Within optPBE-vdW, Mo4Ir3Ni3 (P3m1) (remark: doubtful: it includes the strain energy of another functional's geometry) is found to have a ΔEf of 0.1 eV per atom.
Within WC, K2BaCd2Se4 (C2/m) (remark: doubtful: it includes the strain energy of another functional's geometry) is found to have a ΔEf of -1.1 eV per atom.
Within rev-vdW-DF2, scandium niobate (P-4m2) (remark: doubtful: it includes the strain energy of another functional's geometry) is found to have a ΔEf of -3.1 eV per atom.
Within DFT (PBEsol), Al4B2P5Sb (P3m1) is found to have a ΔEf of -0.1 eV per atom.
Within DFT (PBEsol), BaCaAl4Se4Te4 (C222) is found to have a ΔEf of -1.0 eV per atom.
Within hybrid DFT (HSE06), RaAgSF (P4/nmm) is found to have a ΔEf of -2.1 eV per atom.
TaNbIr (Fmmm) was studied in hybrid DFT (HSE06), where its ΔEf equals -0.5 eV per atom.
Within PBEsol+D3(BJ), CuBiTe2 (I-42d) (remark: doubtful: it includes the strain energy of another functional's geometry) is found to have a ΔEf of 0.1 eV per atom. Experiment gives CuBiTe2 (phase not stated) a formation enthalpy of -61.3 kJ/mol, or -0.159 eV/atom (298 K, EMF).
TlTeS (P21/c) was studied in DFT (PBEsol), where its ΔEf equals 0.0 eV per atom.
cubic perovskite BaNbO3 (Pm-3m) was studied in DFT (PBEsol), where its ΔEf equals -3.0 eV per atom.
HfZrSn2Se8 (P-1) was studied in HSE06+D3(BJ) (remark: doubtful: it includes the strain energy of another functional's geometry), where its ΔEf equals -0.9 eV per atom.
Within MACE-MPA-0 (machine-learned potential), AgGe2Te3 (C2/m) (C2/m site ordering) is found to have a ΔEf of -0.1 eV per atom.
Within TM, NbWRu2Co2 (Imm2) (remark: doubtful: it includes the strain energy of another functional's geometry) is found to have a ΔEf of 0.0 eV per atom.
Mg2Sc2S3Te2 (P-3m1) was studied in BEEF-vdW, where its ΔEf equals -1.3 eV per atom.
Within PET-MAD-S 1.6 (machine-learned potential), Cu2CdSnS2Se2 (Amm2) is found to have a ΔEf of -0.5 eV per atom.
Within RPA@r2SCAN, GaAlNAs (P3m1) is found to have a ΔEf of -0.3 eV per atom.